DFT results

gaseous HfCl4(C2H4), name: tetrachloro(ethylene)hafnium; binary-encounter-Bethe (BEB) theory on Hartree-Fock orbitals with an ωB97M-V threshold (remark: not checked against measurements; Hartree-Fock's electronic state may differ from DFT's); peak total electron-impact ionization cross section: 20.1 Å²; electron energy at the peak of the ionization cross section: 73 eV
amorphous In-Ga-Zn oxide (In:Ga:Zn = 5:1:3), O atom (bonded to 3 In; 3.28 Å from the defect) at an O vacancy (charge 0; the missing O was bonded to 2 In, 1 Ga and 1 Zn; nearest metals In at 1.6 Å, In at 2.0 Å, Zn at 2.5 Å, Ga at 2.8 Å and Zn at 3.6 Å); r²SCAN (remark: such values missed their lab check; a learned potential made the glass); quadrupole coupling C_Q of ¹⁷O: 4.65 MHz; field-gradient asymmetry η: 0.11
gas-phase dissociative ionization e⁻ + PH2(NEtMe) → PH(NEtMe) + H⁺ + 2 e⁻; PBE0-D3(BJ)//ωB97X-D3(BJ) (remark: not checked against measurements); thermochemical threshold energy at 0 K: 16.62 eV
β-Si3N4(0001), surface coverage 6.0 NH2 nm⁻² and 6.0 NH nm⁻², reaction N-AlCl2* + NH3 → N-AlCl(NH2)* + HCl (co-reactant's ligand exchange; following N-H* + AlCl3 → N-AlCl2* + HCl; the grafted Al is bonded to one N and two NH2 of the surface), 1.50 nm² cell; r²SCAN+rVV10 (remark: not checked against measurements); adsorption energy before reaction (negative if bound): -0.44 eV; reaction energy (from the separated reactants to the separated products): 1.26 eV; reaction energy (from the separated reactants to the separated products, at the best site found): 0.93 eV; reaction energy (from the separated reactants to the adsorbed products, before desorption): -0.14 eV; desorption energy of the gaseous product: 1.40 eV
InGaZnO4 (amorphous, low density, 4.75 g/cm³), O atom (bonded to 2 In, 1 Ga and 1 Zn at 1.85 to 2.37 Å), defect-free, quenched sample 5; r²SCAN with semicore states (remark: such values missed their lab check; a learned potential made the glass); quadrupole coupling C_Q of ¹⁷O: -2.19 MHz
a 3-atom Ti cluster on graphene, unreacted with the surface; r²SCAN+rVV10 (remark: this method missed its lab check); energy of the heaped or upright form less the flat-lying form: 0.85 eV
surface decomposition of CH3C(CH3)C(CH3)CH3* to CH3C(CH2)C(CH3)CH3* + H* on the Al termination of RuAl(100); rev-vdW-DF2 (remark: this method missed its lab check); activation barrier from the adsorbed reactant: 0.97 eV; energy of the transition state relative to the gas-phase reactant: 0.33 eV
tetragonal BaTiO3 (P4mm), B on O's site, on the 1b site with 2 Ti neighbours at a mean 2.05 Å, in the growth that favours it most, with chemical potentials relative to the elements of -0.75 eV for B and -4.61 eV for O; r²SCAN with HSE06 band edges (remark: the perfect host is probably unstable at 0 K; an unsure finite-size correction; not checked against measurements); formation energy with Fermi level at valence band top (charge +5): -12.01 eV
LuAu3Al7 (R-3c), r2SCAN structure; LAK + Boltzmann transport with a constant relaxation time (remark: the same calculation in r2SCAN missed its lab check on Hall coefficients for a constant mean free path; so anisotropic that a polycrystal's value can lie far from the mean); ordinary weak-field Hall coefficient at 295 K (negative if electron-like) (field along a): 7.96 ×10⁻¹⁰ m³/C; ordinary weak-field Hall coefficient at 295 K (negative if electron-like) (field along c): 1.22 ×10⁻¹⁰ m³/C; ordinary weak-field Hall coefficient at 295 K (negative if electron-like) (averaged over directions): 5.71 ×10⁻¹⁰ m³/C
SiO2(101) surface (α-cristobalite) bearing 4.9 OH/nm² as single silanols, reaction O-AlMe2* + N2O → O-AlMe(OMe)* + N2 (oxidant's insertion; following O-H* + AlMe3 → O-AlMe2* + CH4; the grafted Al is bonded to one O and one OH of the surface), 1.63 nm² cell; rev-vdW-DF2//r²SCAN+rVV10 (remark: not checked against measurements); activation barrier (from the adsorbed state): 1.53 eV; transition-state energy (relative to the separated reactants): 1.29 eV; reverse barrier (from the adsorbed products): 4.82 eV; overall barrier (largest rise from any state to a later one, desorption included): 1.53 eV
isolated neutral O–Fe diatomic system, lowest electronic state found, classical scattering by the repulsive part of the potential, by centre-of-mass energy; scalar-relativistic PBE0 (remark: not checked against measurements); momentum-transfer cross section (at 100 eV): 1.94 Å²; momentum-transfer cross section (at 300 eV): 1.15 Å²; momentum-transfer cross section (at 1000 eV): 0.584 Å²; momentum-transfer cross section (at 3000 eV): 0.252 Å²
pristine Ru(0001) against a methylated amorphous SiO2 model of SiOCH bearing 2.8 Si-CH3 and 1.4 OH groups per nm², initial uptake of (2,4-dimethylpentadienyl)(ethylcyclopentadienyl)ruthenium after the inhibitor butanal (100 Pa; a full layer wherever it stays), precursor at 10 Pa; transition-state theory on rev-vdW-DF2//r²SCAN+rVV10 (no better than guessing on published processes) (remark: this method missed its lab check on sticking probabilities; first steps on ideal surfaces, not a film's selectivity; one patch of a glass that a learned potential made; the slab may have a lower form; this approach missed its lab check on selectivity; uptake on Ru(0001) may be too high; uptake on SiOCH may be too low); log10 of the uptake rate on Ru(0001) over that on SiOCH (250 °C): -0.9; log10 of the uptake rate on Ru(0001) over that on SiOCH (350 °C): -0.9
clean (110) facet of W, bis(ethylcyclopentadienyl)ruthenium adsorbed on a full inhibitor layer of ethanol (bound by EtOH → C2H5O* + ½ H2; 6.7 per nm²), less one molecule per cell,, 1.48 nm² cell; r²SCAN+rVV10 (remark: the reference layer relaxed to a lower form); shortest distance from the molecule's H to an inhibitor's C: 2.69 Å; height of the precursor's Ru above the undisturbed layer's top heavy atom: 3.1 Å; net Bader charge of the adsorbed molecule: 0.01 e
clean Si(001)-2×1, strained by +1.5% in its plane, reaction As (adatom) + Si (top layer) → As (top layer) + Si (adatom) (an adatom's exchange into the top layer), 2.44 nm² cell; rev-vdW-DF2//r²SCAN+rVV10 (remark: not checked against measurements; a bare dimer is flat rather than buckled in some state; a structure isn't fully relaxed; its electronic state is in doubt; on this stretched face a flat dimer may be lower; the path was followed in a higher electronic state); activation barrier: 1.25 eV; reverse barrier (from an intermediate): 1.34 eV
a free-standing (101) film of 4 cation layers cut from anatase (I41/amd) TiO2, 2×1 cell, with 2 × (O added as a peroxide) on each face per 39 Å² cell; r²SCAN+rVV10 (remark: the same calculation in HSE06 missed its lab check; the k-mesh can miss a band edge); ionisation energy (from the bulk band edge, mean of both faces): 7.69 eV
gallium and niobium co-doped ZrO2, monoclinic P21/c polymorph, 3.12% and 3.12% of cation sites respectively, stress-free, one quasi-random Zr30GaNbO64 cell; LDA (remark: not checked against measurements); energy relative to the polar Pca21 phase: -39.5 meV per formula unit
a polycrystalline C54 TiSi2 interconnect line with a 1 nm nonconducting liner, trench twice as deep as wide, 295 K, diffuse walls, grains as long as the conductor is wide; r²SCAN + a Boltzmann-Landauer line model (remark: not checked against measurements; some of the line model's inputs missed their lab checks; the comparison may favor copper); ratio of its resistance to that of a Cu line with a 1 nm liner (10 nm wide trench): 4.95; ratio of its resistance to that of a Cu line with a 1 nm liner (20 nm wide trench): 5.17; ratio of its resistance to that of a Cu line with a 1 nm liner (50 nm wide trench): 5.69
Pca2₁ HfO2 with 12.5% Gd on cation sites, compensated by vacancies on 3.12% of O sites, stress-free, one quasi-random Hf28Gd4O62 cell; r²SCAN; mean static permittivity (at fixed strain): 22.4; static permittivity along the long axis a (at fixed strain): 19.6; static permittivity along b (at fixed strain): 23.1; static permittivity along the polar axis c (at fixed strain): 24.5
GaN(0001) with H background coverage around the reaction site, reaction SiH4(g) + NH2* → NH(SiH3)* + H2(g) (exchange with a surface group; the two bonds swap partners) at a surface Ga atom, H on three top atoms in four, a neighbouring Ga bears H, 1.05 nm² cell; r²SCAN+rVV10 (remark: the surface rearranged as it relaxed); length of the new Si-N bond in the product: 1.69 Å
monoclinic HfO2 (P21/c), Mg on Hf's site next to N on O's site, charge +2, spin 1/2, on the O site with 3 Hf at a mean 2.08 Å, about C1 symmetry; HSE06; net spin on all the Hf atoms: 0.05 electrons; net spin on all the Mg atoms: 0.02 electrons; net spin on all the N atoms: 0.56 electrons; net spin on all the O atoms: 0.37 electrons
the reaction CH2NH2* → CH2NH* + H* on Si-terminated ZrSi2(021) (axes c < a < b); r²SCAN+rVV10//rev-vdW-DF2 (remark: not checked against measurements); reaction energy (each species adsorbed separately): 0.02 eV
indium zinc oxide (amorphous, 2 In per 1 Zn), In atom (bonded to 5 O at 2.09 to 2.24 Å), defect-free, quenched sample 2; r²SCAN with semicore states (remark: such values missed their lab check, which had only other elements; a learned potential made the glass; the sign means little, as η is near 1); quadrupole coupling C_Q of ¹¹⁵In: 94 MHz
bare AlN(10-10), etch step *AlCl + HCl(g) → *AlCl-Cl + H (on 1 N) (HCl splitting its H-Cl bond; once the site has reacted with 1 HCl), 0.93 nm² cell; HSE06-D3(BJ)//r²SCAN+rVV10 (remark: the saddle covers only a later part of the step); calculated gap of the thin slab with its surface states (at the transition state): 3.47 eV
ring-C6 adsorbed on Si-terminated tetragonal MoSi2(112), ring-C6: a ring of bare carbon atoms; rev-vdW-DF2 (remark: a pose that displaces a surface atom is lower); shortest bond from adsorbate C to surface Si: 1.83 Å; shortest bond from adsorbate C to surface Mo: 2.32 Å; longest C-C bond length within the adsorbate: 1.42 Å